Calculated properties

LDA run on Li2InMg (No. 225), P = 2 GPa finished: K0 = 47 GPa
GGA-PBEsol run on Ni3Sn2Bi2 (No. 12), (010) plane strained biaxially by -3% finished: atomic volume = 18 Å³ per atom